Simulation summary

alpha-arsenic selenide, fluorine on the selenium site, site 4e at 0.13 0.62 0.6 by r2SCAN+rVV10 with HSE06 band edges => (+/0) charge transition level above the VBM 0.96 eV, (+/0) charge transition level below the CBM 1.04 eV, (0/−) charge transition level above the VBM 1.22 eV, (0/−) charge transition level below the CBM 0.78 eV
Sr$_{2}$NdTaO$_{6}$ (space group P2$_{1}$/c), lanthanum on the strontium site by r2SCAN with HSE06 band edges (remark: further charges may be stable; 4f levels left out) => (+/0) charge transition level above the VBM 4.84 eV, (+/0) charge transition level below the CBM 0.43 eV